Simulation summary

[r2SCAN] (110) tetragonal Ti-Ta-Ir compound TiTaIr₂ surface (P4/mmm), 10.2 Å thin film: surface energy per unit area = 2.65 J/m^2
[rev-vdW-DF2] monoclinic Ta₂Nb₄C₃ (tantalum niobium carbide) (Cm): density of states within about 0.4 eV of the Fermi energy = 0.459 states/eV per atom
[LDA] MgF2 (Pbcn), (010) surface, 11.1 Å film: E_vac − E_VBM = 8.90 eV
[r2SCAN+rVV10] Sb10Se3 (R-3m), Br substituting for Se (6-fold site), 1 in 12 (remark: doubtful: it includes the strain energy of another functional's geometry): ΔE_sub = 0.23 eV
[PBEsol] Hf4CuS8 (I-4m2), neutral S vacancy (4-fold site), 26-atom cell: density of states within about 0.4 eV of the Fermi energy = 0.308 states/eV per atom
[HSE06] tetragonal Nb-Pt-Al compound NbPt₁₂Al₃ (P4/mmm), neutral antisite platinum on the aluminum sublattice (PtAl) (site 2 of 2), 32 atoms per supercell, pure elements as reference (remark: doubtful: it includes the strain energy of another functional's geometry): formation energy E_f = 3.48 eV
[r2SCAN] (001) monoclinic Ta-Nb-Mo compound TaNb₆Mo₂ surface (C2/m), 9.2 Å thin film: vacuum work function = 3.67 eV
[HSE06] tetragonal Y-Sc-Rh-Pt compound YScRhPt (P4mm), neutral antisite platinum on the rhodium sublattice (PtRh), 32-atom supercell: density of states within about 0.4 eV of the Fermi energy = 0.453 states/eV per atom
[HSE06] hexagonal Mg-Co-Ga compound Mg₂Co₃Ga (P6₃/mmc): computed band-gap energy = 0.00 eV
[r2SCAN] cubic ordered ScZr₀.₇₅Ti₀.₂₅Co₂ (Pm-3m) (remark: doubtful): bulk modulus B_0 = 122 GPa
[SCAN+rVV10] tetragonal Pt₈Sb (platinum antimonide) (I4/mmm), (100) slab, 8.4 Å thin film: density of states within about 0.2 eV of the Fermi energy = 1.079 states/eV per atom
[LDA] tetragonal Ba-Au-Sn compound BaAuSn₃ (I4mm), palladium at the gold position (PdAu), 1 of 5 replaced: density of states within about 0.4 eV of the Fermi energy = 0.323 states/eV per atom